Computed values

Crystal; Symmetry; Method; Lowest q = 0 optical phonon frequency ν_opt (minus sign if imaginary) [cm-1]
IrGaGe; F-43m; HISS; 170.1
WNbSi4; P4/nmm; PET-OMat-S (machine-learned potential); 90.43
Na2PtF6; Fm-3m; PET-MAD-S 1.6 (machine-learned potential); -112.6
TiAg; Pmma; r²SCAN; 88.87
CaGa3; Pm-3m; PBEsol; 74.94
VRuIrGa; F-43m; PBEsol; 178.5
RbCsZn2As2; P-3m1; SevenNet-l3i5 (machine-learned potential); 34.96
Cd2GeSe4; I-4; PET-MAD-S 1.6 (machine-learned potential); 54.18